Computed values

crystal, case, theory, remark, "reaction energy per H of filling the vacancy from H2 gas (negative if favourable) (charge 0 when empty and +1 when filled, Fermi level at the conduction band minimum) [eV]", "reaction energy per H of filling the vacancy from H2 gas (negative if favourable) (charge +2 when empty and +1 when filled, Fermi level at the conduction band minimum) [eV]"
substitutional H on an O site in amorphous gallium tin oxide (Ga/Sn = 1/1), mean value over the sites, HSE06 (relaxed in HSE06), a learned potential made the glass; not checked against measurements, -0.15, -0.53